DFT results

* C$_6$H$_{28}$N$_6$S$_6$Pb$_2$ in P$\bar{1}$: mBEEF (remark: doubtful) hole eff. mass (directional harmonic avg.) 2.461 m0
* gallium dibromide in C2/m, at 6 GPa: LDA hole eff. mass (directional harmonic avg.) 0.514 m0
* Hf$_4$ZrSe$_{10}$, two-dimensional crystal, isotropic in-plane strain of +3%: optPBE-vdW hole eff. mass (directional harmonic avg.) 0.199 m0
* alpha-nickel molybdate, (100) in-plane biaxial strain of +2.4%, no out-of-plane cell relaxation: r²SCAN (remark: doubtful) hole eff. mass (directional harmonic avg.) 4.419 m0
* dimorphite (tetraarsenic trisulfide), (001) in-plane biaxial strain of +1%: SCAN hole eff. mass (directional harmonic avg.) 1.816 m0
* SnGeSi$_3$ in Imm2: GGA-PBEsol (remark: doubtful: the gap is so narrow that the bands may be inverted) hole eff. mass (directional harmonic avg.) 0.140 m0
* C$_4$F$_6$ in R$\bar{3}$m: HSE06+D3(BJ) (remark: doubtful) hole eff. mass (directional harmonic avg.) 8.408 m0
* GaBiTa$_2$O$_8$ in Cm: TASK hole eff. mass (directional harmonic avg.) 1.397 m0
* Ag$_4$Cd$_2$SiGeS$_8$ in Pm, (001) in-plane biaxial strain of -1%: r²SCAN hole eff. mass (directional harmonic avg.) 0.974 m0, strain energy per atom 1.032 meV/atom, mean in-plane stress σ$_∥$ (positive = tensile) -0.689 GPa
* Mg$_2$Ga$_2$S$_2$Se$_3$ in P$\bar{3}$m1: optPBE-vdW hole eff. mass (directional harmonic avg.) 0.502 m0, isotropic shear modulus μ (Hill approximation) 17.28 GPa, Young's modulus (Voigt–Reuss–Hill average) 44.33 GPa, stiffness matrix element C11 91.80 GPa, stiffness matrix element C12 31.38 GPa
* CdBr2 in I-42d: GGA-PBEsol hole eff. mass (directional harmonic avg.) 0.926 m0
* KMgBiI$_6$ in P312: GGA-PBEsol (remark: doubtful) hole eff. mass (directional harmonic avg.) 2.218 m0